First-principles data

According to SCAN, TiNbB4 (No. 164) has a D(E) averaged from about 0.4 eV below to about 0.4 eV above E_F of 0.249 states/eV per atom.
At the PBE level, a neutral carbon vacancy in niobium(IV) carbide (NbC) (No. 139) (32-atom simulation cell, +1.6% equibiaxial strain parallel to (001)) shows a D(E) averaged from about 0.4 eV below to about 0.4 eV above E_F of 0.387 states/eV per atom.
According to PBE, VNb2CN2 (No. 187) has a D(E) averaged from about 0.4 eV below to about 0.4 eV above E_F of 0.431 states/eV per atom.
At the r2SCAN level, a nanosheet of TiVTe4 shows a D(E) averaged from about 0.4 eV below to about 0.4 eV above E_F of 0.460 states/eV per atom, a spin polarization near the Fermi level of 44.53 % and a maximum local spin moment of 1.628 μB.